Calculated properties

| formula | system | functional | EA [eV] |
|---|---|---|---|
| WSSe | 2D sheet | PBE | 3.62 |